Relaxed structures from a DFT study of N on O's site near the interface of amorphous SiO2 on amorphous InGaZnO4

They can include metastable forms and reference structures, such as a clean host or a free molecule. Learned potentials proposed many of the starting structures, and made any amorphous part.

A periodic cell (Ga20In20NO149Si35Zn20, charge +4, net moment 1 μB), relaxed in HSE06:
245
Lattice="11 0 0 0 11 0 0 0 26.3236" pbc="T T T"
O 6.856 4.54 0.092
Si 9.317 10.052 0.078
Zn 8.734 2.049 0.204
O 7.657 10.077 0.218
O 4.504 10.406 0.297
O 6.693 1.9 0.357
Zn 0.595 5.811 0.414
O 9.895 0.535 0.455
O 1.674 7.475 0.542
Ga 6.165 0.153 0.626
O 1.897 2.46 0.626
O 4.608 3.722 0.631
O 1.795 10.363 0.692
In 5.445 5.86 0.967
O 6.917 7.362 0.999
O 9.697 5.886 1.143
O 10.042 9.014 1.091
In 0.734 0.966 1.511
O 9.205 3.104 1.785
Zn 2.949 3.761 1.847
Ga 0.945 8.761 1.816
In 8.818 7.523 1.984
O 1.173 4.835 2.104
O 6.021 0.011 2.431
Ga 10.593 3.958 2.595
Zn 4.472 9.648 2.61
O 4.355 5.613 2.683
O 2.589 8.721 2.832
Zn 7.88 2.634 2.988
O 0.47 10.51 3.047
O 10.903 7.663 3.11
O 0.447 2.316 3.256
O 3.468 0.109 3.429
O 3.387 2.92 3.597
O 6.158 3.035 3.552
Zn 3.6 7.21 3.644
O 8.171 8.704 3.576
Zn 7.437 10.47 3.682
In 4.926 1.414 3.822
Ga 5.486 4.724 3.863
O 7.034 5.734 3.903
Zn 0.758 6.055 3.878
Ga 2.054 10.196 4.044
O 8.427 1.186 4.155
O 10.173 4.819 4.17
O 5.101 8.408 4.16
Ga 1.889 2.563 4.549
In 10.454 0.811 4.55
Zn 6.834 7.579 4.701
In 9.932 8.398 4.843
O 2.354 6.455 4.902
O 6.118 0.078 5.078
O 1.503 0.912 5.308
In 8.464 5.114 5.331
O 4.758 4.865 5.524
O 1.717 9.309 5.574
O 9.78 10.237 5.688
O 1.636 3.919 5.785
O 8.495 7.142 5.828
Zn 5.047 9.525 5.8
In 7.325 1.391 6.132
O 10.203 2.317 6.246
Ga 3.018 5.157 6.16
O 0.083 7.164 6.151
O 7.408 3.56 6.364
Ga 1.8 7.734 6.48
O 5.364 2.049 6.818
Zn 0.05 4.018 6.855
O 3.841 10.442 6.947
Ga 5.497 3.912 6.967
O 6.082 8.288 6.994
N 9.3 1.82 7.066
In 1.769 10.741 7.176
O 9.438 5.066 7.329
O 3.025 6.648 7.373
Ga 9.856 6.948 7.516
Zn 9.598 10.418 7.601
O 3.687 4.117 7.675
Ga 4.406 0.894 7.832
O 7.556 10.943 7.915
O 6.327 5.206 8.014
Zn 5.197 6.814 8.013
Ga 7.332 8.993 8.102
O 9.272 2.414 8.246
O 9.115 8.531 8.159
O 1.572 8.81 8.231
Ga 7.907 4.136 8.349
O 0.151 0.152 8.399
O 2.713 1.393 8.467
Ga 2.567 3.234 8.735
O 0.734 3.62 8.784
O 0.166 6.515 8.887
O 6.82 2.804 9.322
Ga 6.975 0.944 9.435
Zn 10.912 1.809 9.418
In 2.254 7.172 9.416
O 5.149 0.439 9.47
O 4.39 7.613 9.593
Ga 10.669 4.975 9.68
Zn 0.446 9.402 9.755
O 8.82 4.839 9.896
O 6.904 8.931 9.888
In 4.974 9.446 10.324
O 3.392 3.112 10.417
Zn 5.373 3.655 10.416
In 3.001 1.079 10.848
O 6.045 5.463 10.812
O 3.047 5.797 10.753
O 10.065 10.163 10.786
O 0.992 1.323 11.004
O 7.578 0.419 11.057
O 1.333 8.131 11.162
O 3.266 10.122 11.173
Ga 7.816 5.605 11.314
Ga 4.638 6.509 11.317
O 9.682 2.291 11.4
O 0.421 4.92 11.357
In 8.294 9.352 11.385
Zn 2.323 4.287 11.611
O 8.586 7.19 11.806
Ga 10.515 0.641 11.858
O 5.641 2.522 12.046
In 7.739 2.22 12.116
O 4.878 8.191 12.174
In 0.387 6.808 12.479
Zn 10.377 3.756 12.553
O 7.74 4.308 12.669
In 2.754 8.941 12.843
O 3.311 1.473 12.937
O 4.54 5.616 13.164
Si 4.909 1.712 13.311
O 7.477 9.353 13.382
O 9.95 10.866 13.399
O 5.731 0.373 13.52
O 2.272 6.932 13.545
O 2.302 4.307 13.575
O 10.414 8.254 13.63
O 10.275 5.428 13.655
Ga 5.809 8.593 13.733
Zn 8.589 7.608 13.772
O 0.005 2.465 13.939
O 1.387 10.033 13.867
In 6.062 4.364 13.988
Si 3.147 5.649 14.039
O 8.327 1.851 14.155
Si 10.845 9.734 14.162
Zn 7.44 0.089 14.384
In 2.111 2.387 14.393
O 4.859 2.787 14.499
O 6.701 7.133 14.466
O 4.261 9.085 14.618
Si 9.694 2.32 14.942
Si 9.96 5.285 15.238
O 9.406 3.804 15.524
O 3.542 5.635 15.595
O 8.827 6.422 15.597
O 10.31 9.762 15.706
O 6.637 4.91 15.829
Si 7.19 6.382 15.857
O 10.073 1.331 16.143
O 0.288 5.591 16.077
Si 4.262 9.678 16.154
O 2.086 2.036 16.305
O 5.598 10.593 16.261
O 2.962 10.548 16.472
O 8.001 10.858 16.491
Si 9.649 10.866 16.667
O 4.425 3.689 17.128
Si 3.693 5.109 17.137
O 6.806 7.26 17.136
O 4.461 8.492 17.21
Si 6.62 0.214 17.349
Si 2.604 0.909 17.311
O 6.39 1.804 17.466
Si 0.681 5.516 17.643
O 2.204 4.997 17.747
Si 5.041 2.53 18.047
O 4.593 6.095 18.048
Si 5.434 7.461 17.985
O 3.931 1.355 18.132
O 10.038 10.628 18.193
O 0.566 7.005 18.262
O 1.467 0.582 18.389
O 10.655 4.531 18.4
O 6.573 10.518 18.792
Si 0.018 0.593 19.07
O 10.277 2.016 19.063
O 5.923 8.053 19.412
O 5.41 3.15 19.489
Si 10.425 3.506 19.626
O 2.595 8.079 19.592
Si 1.13 7.398 19.716
Si 5.929 9.594 19.961
O 4.372 9.914 20.253
O 9.095 3.902 20.468
O 3.17 4.163 20.462
O 0.17 8.442 20.484
O 0.183 0.062 20.572
O 0.704 3.513 20.607
O 1.266 6.053 20.59
Si 4.734 3.924 20.719
Si 3.334 8.822 20.828
O 5.383 5.396 20.952
Si 1.761 4.612 21.082
Si 0.627 9.734 21.356
O 6.686 9.809 21.358
O 4.038 7.668 21.74
O 2.211 9.621 21.667
Si 8.788 3.991 22.042
O 4.91 3.036 22.057
Si 5.013 6.445 22.122
O 7.506 3.121 22.477
O 8.539 5.525 22.494
O 6.394 7.081 22.641
O 1.874 4.714 22.696
O 10.129 3.539 22.833
O 8.849 8.133 22.771
O 10.9 9.775 22.782
Si 6.796 10.46 22.845
O 6.103 0.91 22.939
Si 6.103 2.508 22.99
Si 7.921 6.866 23.081
O 8.395 10.704 23.061
O 4.331 5.564 23.331
Si 9.443 9.521 23.355
Si 2.9 5.035 23.88
O 6.181 9.564 24.039
Si 10.513 3.512 24.388
O 5.774 2.992 24.517
O 0.638 2.377 24.666
O 7.821 6.768 24.724
O 2.93 3.661 24.778
O 2.389 6.285 24.805
O 9.627 9.45 24.96
O 2.834 0.885 25.101
O 9.061 3.214 25.109
O 10.839 4.948 25.107
O 2.865 9.062 25.072
Si 2.126 2.354 25.32
In 6.462 8.278 25.519
Si 2.853 7.558 25.702
In 8.73 5.222 25.794
Si 3.007 10.464 25.904
Si 5.896 3.246 26.091
O 4.432 7.298 26.14

A periodic cell (Ga20In20NO149Si35Zn20, charge +4, net moment 1 μB), relaxed in HSE06:
245
Lattice="11 0 0 0 11 0 0 0 26.3236" pbc="T T T"
O 6.827 4.561 0.061
Si 9.31 10.069 0.062
Zn 8.72 2.065 0.227
O 7.645 10.093 0.185
O 4.495 10.39 0.28
O 6.673 1.917 0.357
Zn 0.55 5.813 0.409
O 9.88 0.547 0.474
O 1.641 7.471 0.533
Ga 6.153 0.166 0.595
O 1.892 2.455 0.636
O 4.592 3.732 0.639
O 1.78 10.354 0.692
In 5.425 5.867 0.973
O 6.856 7.408 1.032
O 9.65 5.916 1.115
O 10.014 9.024 1.085
In 0.731 0.959 1.519
O 9.19 3.107 1.815
Zn 2.924 3.772 1.843
Ga 0.922 8.752 1.806
In 8.772 7.544 1.976
O 1.149 4.84 2.099
O 5.998 0.019 2.401
Ga 10.586 3.951 2.614
Zn 4.438 9.651 2.57
O 4.357 5.621 2.704
O 2.571 8.711 2.826
Zn 7.875 2.618 3.016
O 10.886 7.668 3.104
O 0.457 10.503 3.063
O 3.412 0.14 3.336
O 0.44 2.311 3.269
O 3.366 2.939 3.598
O 6.152 3.043 3.564
O 8.152 8.718 3.601
In 4.89 1.428 3.734
Zn 3.602 7.221 3.659
Zn 7.38 10.467 3.673
Ga 5.483 4.734 3.888
Zn 0.756 6.068 3.876
O 7.011 5.769 3.958
Ga 2.055 10.191 4.035
O 8.418 1.144 4.163
O 10.165 4.842 4.168
O 5.081 8.45 4.16
In 10.454 0.799 4.554
Ga 1.878 2.565 4.562
Zn 6.812 7.607 4.767
In 9.921 8.408 4.835
O 2.354 6.451 4.908
O 6.045 0.135 5.053
O 1.512 0.916 5.335
In 8.467 5.133 5.341
O 4.739 4.829 5.548
O 1.862 9.333 5.603
O 9.891 10.226 5.747
O 1.614 3.924 5.79
Zn 5.003 9.559 5.797
O 8.518 7.164 5.861
In 7.294 1.395 6.117
O 10.189 2.345 6.2
Ga 3.001 5.148 6.173
O 0.108 7.225 6.152
O 7.388 3.574 6.359
Ga 1.832 7.75 6.488
Zn 0.058 4.011 6.894
O 6.104 8.276 6.936
N 9.284 1.832 6.997
O 5.443 2.042 7.028
Ga 5.472 3.907 7.005
O 3.875 10.445 7.031
In 1.787 10.765 7.212
O 9.455 5.08 7.311
O 3.052 6.65 7.372
Ga 9.892 6.961 7.515
O 3.644 4.082 7.685
Zn 9.67 10.395 7.654
Ga 4.412 0.878 7.946
O 7.577 10.933 7.869
Zn 5.219 6.815 8.011
O 6.32 5.183 8.055
Ga 7.344 8.988 8.063
O 9.215 2.449 8.169
O 9.134 8.531 8.208
Ga 7.918 4.134 8.338
O 1.609 8.833 8.256
O 0.172 0.234 8.492
O 2.716 1.352 8.569
Ga 2.579 3.191 8.801
O 0.73 3.548 8.846
O 0.244 6.469 8.834
Ga 7.004 0.924 9.397
Zn 10.679 1.841 9.445
In 2.305 7.131 9.42
O 6.93 2.806 9.473
O 5.198 0.42 9.563
O 4.428 7.592 9.591
Ga 10.718 4.976 9.69
O 8.872 4.825 9.86
O 6.933 8.943 9.853
Zn 0.703 9.462 9.882
In 4.968 9.416 10.33
O 3.464 3.078 10.463
Zn 5.424 3.638 10.525
O 3.138 5.744 10.725
O 7.811 0.415 10.925
O 6.11 5.471 10.863
O 10.344 10.224 10.934
In 3.125 1.081 11.021
O 3.14 10.071 11.057
O 9.908 2.248 11.244
O 1.388 8.056 11.184
In 8.48 9.345 11.208
Ga 7.902 5.634 11.271
O 0.446 4.941 11.367
Ga 4.683 6.496 11.4
Zn 2.345 4.288 11.623
O 8.793 7.168 11.726
O 1.317 1.539 11.931
In 7.895 2.271 11.885
Ga 10.703 0.683 12.044
O 5.791 2.313 12.05
O 4.887 8.25 12.175
In 0.358 6.816 12.509
Zn 10.414 3.806 12.572
O 7.874 4.286 12.574
In 2.757 8.896 12.862
O 3.63 1.242 13.068
O 7.655 9.335 13.129
O 4.598 5.506 13.16
Si 5.199 1.489 13.392
O 5.922 0.043 13.51
O 2.306 6.823 13.484
O 9.928 10.899 13.515
O 2.387 4.157 13.552
O 10.25 5.459 13.674
Zn 8.573 7.662 13.709
O 10.45 8.271 13.708
Ga 5.836 8.995 13.671
O 1.371 10.088 13.821
O 8.289 1.926 14.02
In 1.952 2.077 14.042
O 10.854 2.543 13.972
In 6.2 4.241 13.958
Si 3.175 5.537 14.015
Zn 7.84 0.025 14.156
Si 10.861 9.745 14.236
O 6.665 7.514 14.528
O 5.396 2.508 14.59
O 4.163 9.126 14.572
Si 9.553 2.413 14.953
Si 9.865 5.349 15.245
O 9.223 3.893 15.519
O 8.752 6.526 15.524
O 3.5 5.613 15.576
O 6.523 5.126 15.695
Si 7.104 6.584 15.795
O 10.363 9.834 15.783
O 2.152 1.933 15.993
O 0.188 5.603 16.099
Si 4.152 9.622 16.144
O 9.887 1.406 16.154
O 5.473 10.552 16.26
O 7.938 10.789 16.422
O 2.833 10.439 16.52
Si 9.569 10.91 16.687
O 4.424 3.665 17.056
Si 3.66 5.068 17.101
Si 2.521 0.914 17.159
O 6.771 7.285 17.192
O 4.374 8.405 17.157
Si 6.551 0.155 17.287
O 6.334 1.742 17.46
Si 0.652 5.497 17.64
O 2.162 4.935 17.706
O 3.82 1.357 18.034
Si 4.976 2.486 17.991
O 4.545 6.042 18.044
Si 5.36 7.427 17.984
O 1.302 0.777 18.194
O 9.922 10.699 18.224
O 0.581 6.99 18.256
O 10.614 4.539 18.417
O 6.532 10.455 18.739
Si 10.954 0.667 19.039
O 10.15 2.051 19.153
O 5.315 3.103 19.449
O 5.806 8.031 19.424
O 2.589 8.079 19.596
Si 10.36 3.55 19.664
Si 1.121 7.402 19.711
Si 5.883 9.581 19.939
O 4.339 9.933 20.279
O 0.15 8.463 20.446
O 0.284 0.088 20.493
O 9.05 4.004 20.512
O 3.122 4.164 20.46
O 0.651 3.538 20.628
O 1.24 6.074 20.614
Si 4.686 3.899 20.688
Si 3.321 8.815 20.841
O 5.353 5.366 20.93
Si 1.724 4.623 21.091
Si 0.622 9.754 21.313
O 6.664 9.803 21.33
O 4.024 7.654 21.745
O 2.187 9.588 21.691
O 4.873 3.023 22.035
Si 8.756 3.994 22.089
Si 4.998 6.421 22.099
O 7.466 3.117 22.484
O 6.391 7.051 22.602
O 1.847 4.709 22.706
O 8.542 5.5 22.653
O 10.843 9.838 22.71
O 10.098 3.487 22.845
O 8.841 8.133 22.786
Si 6.746 10.447 22.822
O 6.055 0.899 22.925
Si 6.059 2.498 22.977
Si 7.896 6.882 23.112
O 8.337 10.7 23.07
O 4.319 5.551 23.323
Si 9.42 9.544 23.337
Si 2.887 5.029 23.875
O 6.12 9.544 24.009
Si 10.491 3.502 24.397
O 5.729 2.976 24.51
O 0.616 2.372 24.691
O 2.912 3.658 24.783
O 2.374 6.278 24.802
O 7.766 6.829 24.756
O 9.659 9.499 24.939
O 2.817 0.882 25.105
O 9.039 3.22 25.128
O 10.815 4.949 25.097
O 2.838 9.057 25.067
Si 2.111 2.352 25.326
In 6.393 8.306 25.533
Si 2.823 7.553 25.696
In 8.702 5.246 25.754
Si 2.987 10.457 25.897
Si 5.871 3.258 26.078
O 4.398 7.3 26.15

A periodic cell (Ga20In20O150Si35Zn20), relaxed in r2SCAN:
245
Lattice="11 0 0 0 11 0 0 0 26.3236" pbc="T T T"
O 6.775 1.735 0.01
Zn 8.734 1.908 0.095
O 6.44 4.41 0.088
Si 9.114 9.794 0.135
O 7.469 9.819 0.175
O 9.734 0.297 0.36
O 4.418 10.52 0.417
O 1.129 7.575 0.549
Ga 6.177 0.076 0.58
Zn 0.517 5.682 0.612
O 1.607 2.527 0.673
O 4.445 2.822 0.734
In 5.417 6.246 0.726
O 1.697 10.524 0.827
O 3.751 7.655 0.927
O 7.412 6.806 0.953
O 9.767 8.846 1.28
O 9.696 5.342 1.52
In 0.405 1.009 1.581
Zn 2.976 3.643 1.825
O 9.457 2.499 1.898
Ga 0.588 8.717 2.013
O 1.243 4.776 2.246
Zn 4.047 9.283 2.201
O 6.505 0.455 2.356
In 8.762 7.139 2.397
O 4.533 5.459 2.485
Ga 10.525 3.897 2.628
Zn 7.86 2.034 2.869
O 2.226 8.578 2.961
O 0.355 10.438 3.159
O 3.552 10.911 3.156
O 10.702 7.493 3.288
O 0.499 2.272 3.429
Zn 3.592 7.034 3.435
In 4.923 1.37 3.547
O 3.452 2.871 3.596
O 6.357 2.962 3.633
Ga 5.689 4.676 3.706
Zn 7.196 10.273 3.741
O 8.075 8.614 3.829
O 7.187 5.814 3.943
Zn 0.78 5.949 3.943
O 5.008 8.336 3.923
Ga 2.111 10.191 4.016
O 10.255 4.672 4.324
O 8.456 0.865 4.384
Ga 1.984 2.498 4.577
In 10.52 0.767 4.701
O 2.43 6.376 4.837
Zn 6.649 7.549 4.842
O 5.868 0.022 5.038
In 9.869 8.434 5.002
O 1.751 0.772 5.295
O 4.909 4.855 5.408
In 8.53 5.069 5.417
O 2.598 9.308 5.617
Zn 4.732 9.477 5.689
O 1.786 3.82 5.858
O 10.406 10.139 5.997
In 7.258 1.309 6.08
Ga 3.15 5.121 6.079
O 8.612 7.083 6.081
O 0.225 7.243 6.186
O 10.351 2.236 6.309
O 7.532 3.466 6.438
Ga 1.972 7.753 6.406
O 6.077 8.193 6.732
Zn 0.116 3.981 6.769
O 5.427 2.066 6.87
Ga 5.619 3.928 6.887
O 9.392 1.617 7.218
In 1.951 10.705 7.216
O 3.125 6.601 7.308
O 9.588 5.001 7.416
Ga 9.94 6.962 7.551
O 4.175 10.218 7.584
O 3.853 4.178 7.663
O 7.533 10.98 7.84
Ga 4.52 0.963 7.942
Zn 5.232 6.731 7.913
Ga 7.306 9.005 7.867
Zn 9.874 10.309 7.864
O 6.451 5.177 8.002
O 1.677 8.785 8.175
Ga 8.02 4.05 8.345
O 9.084 8.549 8.309
O 2.786 1.469 8.361
O 9.311 2.346 8.426
O 0.407 0.181 8.579
Ga 2.661 3.297 8.658
O 0.826 3.638 8.764
O 0.181 6.542 8.943
In 2.249 7.081 9.348
Ga 7.033 0.886 9.457
Zn 0.068 1.877 9.478
O 4.416 7.507 9.49
O 6.949 2.817 9.556
Ga 10.704 4.939 9.628
O 6.761 9.059 9.644
O 5.16 0.662 9.698
In 4.7 9.504 9.767
O 8.866 4.772 9.923
Zn 0.978 9.666 9.949
O 3.466 3.165 10.38
Zn 5.361 3.755 10.373
O 6.089 5.548 10.81
O 3.104 5.793 10.752
O 2.946 10.102 10.791
O 10.284 10.149 10.8
In 3.132 1.135 10.865
In 8.441 9.225 10.884
O 7.82 0.473 11.049
O 1.127 1.467 11.189
Ga 7.879 5.678 11.249
O 1.384 8.077 11.152
O 9.835 2.37 11.325
O 0.462 4.936 11.322
Ga 4.664 6.614 11.293
Zn 2.334 4.29 11.576
In 7.822 2.539 11.706
O 8.866 7.17 11.662
Ga 10.566 0.679 11.823
O 4.761 8.367 12.035
O 5.703 2.542 12.137
In 0.254 6.852 12.388
Zn 10.509 3.779 12.556
O 7.79 4.443 12.641
In 2.72 8.908 12.722
O 7.557 9.337 12.842
O 3.44 1.328 12.988
O 4.547 5.639 13.146
Si 5.046 1.567 13.342
O 5.808 0.137 13.359
Zn 7.843 0.16 13.413
O 9.932 10.941 13.399
O 2.201 6.891 13.492
Ga 5.782 9.066 13.474
O 2.381 4.219 13.551
Zn 8.524 7.781 13.61
O 10.336 5.428 13.668
O 10.398 8.303 13.681
O 1.368 10.105 13.755
O 8.302 1.976 13.93
In 6.042 4.24 13.874
O 10.976 2.507 13.98
Si 3.124 5.649 13.981
Si 10.845 9.791 14.156
In 2.076 2.263 14.316
O 6.67 7.619 14.443
O 4.186 9.185 14.501
O 5.086 2.542 14.611
Si 9.579 2.391 14.875
Si 9.847 5.349 15.205
O 8.705 6.507 15.435
O 9.247 3.873 15.464
O 6.413 5.184 15.602
O 3.425 5.692 15.565
Si 7.059 6.621 15.679
O 10.363 9.893 15.716
Si 4.224 9.717 16.045
O 9.886 1.432 16.125
O 0.091 5.629 16.184
O 5.521 10.674 16.193
O 1.99 2.02 16.279
O 2.911 10.568 16.4
O 7.978 10.8 16.612
Si 9.589 10.941 16.676
O 4.377 3.74 17.033
Si 3.623 5.154 17.082
O 6.753 7.314 17.103
O 4.396 8.523 17.11
Si 6.567 0.258 17.273
Si 2.584 0.907 17.267
O 6.366 1.867 17.438
O 2.138 5.001 17.726
Si 0.618 5.557 17.702
Si 5.365 7.512 17.92
Si 5.003 2.596 17.972
O 4.514 6.142 18.013
O 3.907 1.408 18.065
O 10.07 10.719 18.195
O 0.597 7.066 18.299
O 1.554 0.488 18.429
O 10.635 4.641 18.598
O 6.405 10.596 18.738
O 10.531 2.097 19.025
Si 0.098 0.603 19.084
O 5.284 3.285 19.413
O 5.821 8.109 19.362
Si 10.469 3.516 19.749
O 2.608 8.121 19.667
Si 1.12 7.475 19.763
Si 5.899 9.644 19.933
O 4.374 9.962 20.39
O 9.059 3.618 20.538
O 3.09 4.33 20.547
O 0.15 8.548 20.478
O 0.191 0.13 20.622
Si 4.661 4.02 20.7
O 1.182 6.169 20.7
O 0.66 3.627 20.838
Si 3.33 8.86 20.925
O 5.359 5.465 20.99
O 6.807 9.848 21.244
Si 1.713 4.763 21.258
Si 0.601 9.793 21.424
O 2.185 9.655 21.741
O 4.012 7.696 21.839
O 4.841 3.07 21.981
Si 8.706 4.086 22.043
O 8.46 5.681 21.956
Si 4.998 6.468 22.207
O 7.387 3.377 22.637
O 6.226 1.022 22.662
O 6.386 7.119 22.722
O 8.821 8.162 22.688
Si 6.844 10.539 22.734
O 1.862 4.954 22.864
O 10.88 9.782 22.853
Si 6.014 2.575 22.968
O 9.987 3.846 22.99
Si 7.987 6.817 22.97
O 8.43 10.714 23.108
O 4.327 5.588 23.417
Si 9.416 9.474 23.423
O 6.098 9.726 23.883
Si 2.895 5.171 24.09
O 5.495 2.875 24.466
Si 10.476 3.736 24.524
O 8.027 6.501 24.54
O 0.576 2.525 24.607
O 2.857 3.779 24.949
O 9.537 9.217 25.009
O 2.631 6.403 25.137
In 6.169 8.08 25.075
O 2.719 0.976 25.157
O 10.953 5.108 25.206
O 9.083 3.386 25.334
O 2.753 9.135 25.293
Si 2 2.442 25.41
Si 2.893 10.604 26.05
Si 5.695 2.991 26.079
In 8.414 5.254 26.14
Si 2.57 7.722 26.107
